DFT results

We ran CCSD(T)//ωB97X-D3(BJ) on the dissociative (e,2e) reaction of gas-phase ZrCl3I leading to neutral ZrCl2I and the Cl⁺ ion (remark: not checked against measurements) and found that its thermochemical threshold Eth(0 K) is 17.78 eV. We ran r2SCAN+rVV10 on one Ir atom on substrate-free graphene with a V6 hole (one C6 ring removed) and one F attached to each of its 6 rim atoms (at the energy maximum along the penetration reaction coordinate) (remark: the highest hop lies on one face, not in the crossing) and found that its atom-to-midplane distance of the sheet is 1.76 Å, its Bader charge of Ir is 0.48 e, its Hirshfeld atomic spin moment, Ir is 0.58 Bohr magnetons, its N↑ − N↓ is 1 Bohr magnetons, its minimum Ir–C separation is 1.96 Å and its minimum Ir–F separation is 2.08 Å. When gaseous CF3CH2OCF2CHF2 (name: 1,1,2,2-tetrafluoroethyl 2,2,2-trifluoroethyl ether) is calculated with binary-encounter-Bethe (BEB) theory on Hartree-Fock orbitals with an ωB97M-V threshold, the total electron-impact ionization cross section at the peak is 13.9 Å². We ran r2SCAN+rVV10 on W_3 on unpassivated Si(100) p(2×2) (buckled-dimer reconstruction) (most favorable lying-down configuration) (remark: an atom lies within the surface; the flat form isn't level) and found that its d_min(W-W) in the cluster is 2.46 Å, its minimum distance to surface Si atoms is 2.47 Å, its sum of the Bader charges of the cluster atoms is 0.88 e, its net spin magnetization of the cluster by Hirshfeld partitioning is 1.5 Bohr magnetons and its cluster–support adhesion energy, E_adh (gas-phase cluster fixed in the adsorbed geometry as reference, positive for binding) is 11.55 eV.